Simulation summary

Q: What does r2SCAN+D3(BJ)+SOC give for the point defect Ge(C) (site 7 of 7) in rhombohedral TaSi6C7 (R3m) (3.57% Ge doping)?
A: The average DOS within approximately ±0.4 eV of the Fermi level is 0.147 states/eV per atom.

Q: What does GAM give for the neutral point defect V(Zr) (site 1 of 2) in monoclinic Hf4Zr3N8 (C2/m) (30 atoms per supercell)?
A: The average DOS within approximately ±0.4 eV of the Fermi level is 0.169 states/eV per atom.

Task: estimate the HSE06 result for the point defect Au(Pt) in trigonal Hf6PtGe2 (P31m) (1/6 substitution).
Answer: average DOS within approximately ±0.4 eV of the Fermi level 0.596 states/eV per atom

Q: What does r2SCAN give for the point defect Ir(Pt) (11-fold site) in trigonal Pt2Si (P31m) (1/18 substitution)?
A: The average DOS within approximately ±0.4 eV of the Fermi level is 0.234 states/eV per atom.

Q: What does r2SCAN give for the point defect Cd(Sb) in tetragonal TiPd5Sb (P4/mmm) (1/4 substitution)?
A: The average DOS within approximately ±0.4 eV of the Fermi level is 0.447 states/eV per atom.

Q: What does r2SCAN+D3(BJ)-ATM give for hexagonal Sr2Mg6Zn3 (P-62m)?
A: The average DOS within approximately ±0.4 eV of the Fermi level is 0.560 states/eV per atom.

Q: What does r2SCAN give for the point defect Cd(Pd) in cubic Ti3Pd (Pm-3n) (1/8 substitution)?
A: The average DOS within approximately ±0.4 eV of the Fermi level is 1.225 states/eV per atom.

Task: estimate the PBEsol result for tetragonal Mg5Zn4Al4 (I4/m).
Answer: average DOS within approximately ±0.4 eV of the Fermi level 0.374 states/eV per atom